Computed values

Pt5Sn2 (space group P4/mmm) was studied in r2SCAN meta-GGA, where its mean atomic volume equals 17.6 Å³ per atom.
O10Sn3Ti2 (space group P-42_1m) was studied in HSE06 hybrid DFT, where its mean atomic volume equals 11.3 Å³ per atom.
Within r2SCAN meta-GGA, As4Pd4Sr3 (space group Pmmm) is found to have a mean atomic volume of 21.7 Å³ per atom.
Within r2SCAN meta-GGA, Li2Mg3Si2 (space group R3m) is found to have a mean atomic volume of 18.3 Å³ per atom.